Calculated properties

## Li4Sn2SO5 in #8
PBEsol results
ΔH_mix relative to Li2SnO3 (Cmc21) and Li2SnS3 (Cmc21): 35.56 meV per atom